| formula | space group | system | method | result |
|---|---|---|---|---|
| B4N2PSb | Cm, #8 | -3% biaxial strain in the (100) plane | r2SCAN+rVV10 | longest B–neighbour distance in the first coordination sphere 1.516 Å; out-of-plane strain normal to (100) 2.435 % |
| Al2In2BP5 | Cm, #8 | +1.2% biaxial strain in the (010) plane | HSE06 hybrid DFT | longest B–neighbour distance in the first coordination sphere 2.191 Å; out-of-plane strain normal to (010) -0.725 % |
| La2Fe2CoPtB4 | C222 | -1.5% uniaxial strain along [001] | r2SCAN meta-GGA | longest B–neighbour distance in the first coordination sphere 2.109 Å; mean transverse normal strain 0.369 % |
| Nb5B6 | Cmmm, #65 | -0.8% biaxial strain in the (100) plane | r2SCAN meta-GGA | longest B–neighbour distance in the first coordination sphere 1.892 Å; out-of-plane strain normal to (100) 0.441 % |